Simulation summary

CsLu(BH$_4$)$_4$ in I4$_1$/a | r²SCAN | mean Bader effective charge Q$_B$ of Cs 0.91 e | mean Bader effective charge Q$_B$ of Lu 2.05 e | mean Bader effective charge Q$_B$ of B 1.76 e | mean Bader effective charge Q$_B$ of H -0.63 e